Simulation summary

* Co<sub>5</sub>Pd<sub>3</sub> [R3m]: PET-OMat-S (machine-learned potential) arithmetic mean of the Voigt and Reuss shear moduli 78.67 GPa, aggregate Young's modulus Y (VRH) 205.5 GPa, C<sub>11</sub> 313.1 GPa, C<sub>12</sub> 129.5 GPa, C<sub>13</sub> 98.88 GPa, C<sub>33</sub> 311.4 GPa
* BaZnPb<sub>2</sub> [I4/mmm]: MACE-MPA-0 (machine-learned potential) arithmetic mean of the Voigt and Reuss shear moduli 12.16 GPa, aggregate Young's modulus Y (VRH) 31.93 GPa, C<sub>11</sub> 40.74 GPa, C<sub>12</sub> 18.44 GPa, C<sub>13</sub> 24.61 GPa, C<sub>33</sub> 39.60 GPa
* SbAlPAs [Cm]: MACE-MPA-0 (machine-learned potential) arithmetic mean of the Voigt and Reuss shear moduli 10.68 GPa, aggregate Young's modulus Y (VRH) 29.30 GPa, ν<sub>H</sub> 0.371, aggregate compressional wave velocity V<sub>P</sub> 3.478 km/s, aggregate shear-wave velocity V<sub>S</sub> 1.574 km/s, θ<sub>D</sub>^el 181.9 K
* α-iron: EAM (force field) arithmetic mean of the Voigt and Reuss shear moduli 80.37 GPa, aggregate Young's modulus Y (VRH) 207.7 GPa, C<sub>11</sub> 227.7 GPa, C<sub>12</sub> 135.7 GPa, C<sub>44</sub> 116.8 GPa, ν<sub>H</sub> 0.292; vs experiment: shear modulus = 81.6 GPa (bcc), Young's modulus = 210 GPa (99% Fe), C11 = 230 GPa (α, single crystal, 298 K), C12 = 135 GPa (single crystal, 293 K), C44 = 116 GPa (α (ferrite), single crystal), Poisson's ratio = 0.28 (welded)
* CaMg<sub>2</sub>Au<sub>2</sub> [I4/mmm]: MACE-MPA-0 (machine-learned potential) arithmetic mean of the Voigt and Reuss shear moduli 13.99 GPa, aggregate Young's modulus Y (VRH) 38.32 GPa, C<sub>11</sub> 54.23 GPa, C<sub>12</sub> 44.46 GPa, C<sub>13</sub> 40.44 GPa, C<sub>33</sub> 89.49 GPa
* Cr6SnSi [P-3]: PET-OMat-S (machine-learned potential) arithmetic mean of the Voigt and Reuss shear moduli 107.7 GPa, aggregate Young's modulus Y (VRH) 273.6 GPa, frequency of the highest optical mode at Γ in the computed cell 395.1 cm-1, E − E(Pm-3 ordering) -18.90 meV atom⁻¹, ν<sub>H</sub> 0.271, aggregate compressional wave velocity V<sub>P</sub> 6.733 km/s
* Mg<sub>2</sub>Ge<sub>2</sub>P<sub>3</sub>As [Amm2], P1 order with 50% unlike pairs: PET-MAD-S 1.6 (machine-learned potential) arithmetic mean of the Voigt and Reuss shear moduli 22.63 GPa, aggregate Young's modulus Y (VRH) 59.81 GPa, frequency of the highest optical mode at Γ in the computed cell 457.9 cm-1, E − E(C2 ordering) 109.8 meV atom⁻¹, ν<sub>H</sub> 0.322, aggregate compressional wave velocity V<sub>P</sub> 5.163 km/s
* half-Heusler NbIrGe [F-43m]: LDA arithmetic mean of the Voigt and Reuss shear moduli 82.70 GPa, aggregate Young's modulus Y (VRH) 220.2 GPa, C<sub>11</sub> 299.3 GPa, C<sub>12</sub> 176.2 GPa, C<sub>44</sub> 100.8 GPa